Calculated properties

- Cu atom occupying an Ti site in amorphous TiB2, average over sites: DFT (r2SCAN) (remark: a learned potential made the glass) Bader charge of Cu 0.18 e, Bader volume of Cu 11.6 Å³, magnetic moment of Cu 0.0 μB, distance from Cu to its nearest atom 2.15 Å
- bare Cu(111), surface Cu atom (bonded to 9 Cu, and to I and Zr of the adsorbate; 0.1 Å above the adsorbate-free surface's top heavy atom; one of 2 alike) beside intact adsorbed ZrI4, coverage 1.14 per nm²: r2SCAN on r2SCAN+rVV10 geometries Bader charge of Cu (ground state) 0.03 e, Bader charge of Cu (with the core hole, counting its charge) 0.54 e
- one excess Cu atom in organosilicate low-k dielectric (SiCOH) with 1/4 of bridges as CH2, charge: 0, configurational average over supercells: DFT (r2SCAN) (remark: the glass is a bond-switching model) Bader charge of Cu (at the start of migration) 0.64 e, net spin moment (at the start of migration) 1 μB, distance from Cu to its nearest atom (at the start of migration) 1.50 Å, strain energy of the glass (at the start of migration) 4.73 eV
- niobium nitride (NbN) (space group P-6m2), Cu diffusing by the vacancy mechanism, on the N sublattice, in a pair with one N vacancy: DFT (r2SCAN) Bader charge of Cu (at the transition state) -0.92 e, magnetic moment of Cu (at the transition state) 0.08 μB, relaxation volume (at the transition state) 12.1 Å³, shortest Cu-Nb distance (at the transition state) 2.30 Å, shortest Cu-N distance (at the transition state) 2.93 Å
- TaC (space group Fm-3m), Cu migration by the vacancy mechanism, on C's site, paired with a vacancy of C: DFT (r2SCAN) Bader charge of Cu (at the transition state) -0.88 e, magnetic moment of Cu (at the transition state) 0.0 μB, relaxation volume (at the transition state) 12.0 Å³, shortest Cu-C distance (at the transition state) 1.98 Å, shortest Cu-Ta distance (at the transition state) 2.38 Å
- Ta (space group Im-3m), Cu migration by the vacancy mechanism, on Ta's site, paired with a vacancy of Ta: DFT (r2SCAN) Bader charge of Cu (at the transition state) -0.60 e, magnetic moment of Cu (at the transition state) 0.0 μB, relaxation volume (at the transition state) -11.5 Å³, shortest Cu-Ta distance (at the transition state) 2.73 Å
- titanium carbide (TiC) (space group Fm-3m), Cu(Ti) center: DFT (r2SCAN) Bader charge of Cu 0.78 e, magnetic moment of Cu 0.0 μB, relaxation volume -0.8 Å³, shortest Cu-C distance 2.18 Å
- Rh (space group Fm-3m), copper on a rhodium site at a coherent twin boundary (CTB) on (111): DFT (r2SCAN) Bader charge of Cu (on the site nearest the fault plane) 0.23 e, distance from Cu to its nearest atom (on the site nearest the fault plane) 2.683 Å, Bader charge of Cu (far from the fault) 0.24 e, distance from Cu to its nearest atom (far from the fault) 2.678 Å, relaxation volume (far from the fault) -1.6 Å³